We ran HSE06 ΔSCF on r2SCAN+rVV10 geometries on a surface Al atom (bonded to 4 O; 3.0 Å below the adsorbate-free surface's top heavy atom) beside the adsorbed product of the step O-H* + InMe3 → O-InMe2* + CH4 on amorphous Al2O3 with 7.2 OH per nm² (coverage 0.90 per nm²) (remark: its lab check passed, but had no case like this; one small patch, and a learned potential made the glass; the surface is metastable, as it has a lower form; its calibration, in a metal, may not carry over; the product may have lower forms) and found that its Al 2p3/2 core ionization energy (relative to the vacuum level of the surface with no adsorbate, calibrated using one experimental peak) is 79.62 eV.
When gaseous Zr(SiMe3)(OMe)3 (name: trimethoxo(trimethylsilyl)zirconium) is calculated with binary-encounter-Bethe (BEB) theory on Hartree-Fock orbitals with an ωB97M-V threshold (remark: not checked against measurements), the maximum total ionisation cross section by electron impact is 29.5 Å² and the electron kinetic energy at the ionisation cross-section peak (E_peak) is 76 eV.
We ran GGA-PBEsol on a single Ta adatom on Au(111) under 3% of biaxial compression (remark: not checked against measurements; the adatom is metastable, as it's lower once it enters or rearranges the surface; functionals disagree on its spin) and found that its exchange diffusion barrier with a surface atom is 0.260 eV.
When substitutional Cl on the Se sublattice next to an adjacent V_Se in the same Se sublayer of unsupported monolayer 2H-MoSe2 is calculated with HSE, the lowest-energy charge state for a mid-gap Fermi level is 0.00 e, the most positive stable charge state is 1 e and the most negative thermodynamically stable charge is -1 e.